hexagonal Ti2CrB6 [P6/mmm] by r2SCAN meta-GGA → calculated bandgap 0.00 eV
orthorhombic CsDyZnTe3 [Cmcm] by r²SCAN+rVV10 (remark: 4f levels left out) → calculated bandgap 1.69 eV [expt.: band gap = 2.12 eV (approximate value)]
orthorhombic SmAsTe [Pnma] by HSE06+D3 (remark: 4f levels left out) → calculated bandgap 0.42 eV
hexagonal CaB2C6 [P6/mmm] by r2SCAN meta-GGA → calculated bandgap 0.00 eV
monoclinic Bi2GaO5 [Cc] by HSE06 hybrid DFT → calculated bandgap 2.50 eV
rhombohedral Bi6WO12 [R-3] by HSE06 with spin-orbit coupling → calculated bandgap 2.83 eV
monoclinic yttrium carbodiimide [C2/m] by HSE06 hybrid DFT → calculated bandgap 3.56 eV
Ra3Ti2O7 [Fmm2] by HSE06 hybrid DFT → calculated bandgap 4.39 eV